Computed values

r2SCAN on HSE06 geometries run on BN (space group F-43m), Ti on B's site, charge 0, spin 1/2, about D2d symmetry, nucleus: B with 4 N at 1.56 to 1.57 Å, 3.61 Å from the atom with the most spin, mean of 4 alike (remark: in a test radical the isotropic part was over 25% off the all-electron value) finished: isotropic ¹¹B hyperfine coupling a = 0.21 MHz, axial ¹¹B hyperfine coupling b (A∥ = a + 2b) = 0.59 MHz
DD-PBE0 on HSE06 geometries run on wurtzite AlN (space group P63mc), B on Al's site next to Hf on Al's site, charge 0, spin 1/2, about C1 symmetry, nucleus: B with 4 N at 1.58 to 1.71 Å, part of the defect, 3.16 Å from the atom with the most spin finished: isotropic ¹¹B hyperfine coupling a = 54.7 MHz, axial ¹¹B hyperfine coupling b (A∥ = a + 2b) = 2.87 MHz, quadrupole coupling eQVzz/h of ¹¹B = -0.61 MHz, net spin on the atom (in its Voronoi cell) = 0.031 electrons